Computed values

* ferroelectric LiTaO3, Ti_{i}: DFT-r2SCAN Ti–O nearest-neighbour bond length for charge +2 2.01 angstrom